Simulation summary

Formula, Space group, Functional, Calculated band-gap energy [eV]
GaIn3N4, Pmn21, MS0, 0.26